cesium silver bismuth chloride (Cs2AgBiCl6) in No. 164
functional: DFT-r2SCAN
high-frequency dielectric constant ε_∞: 3.26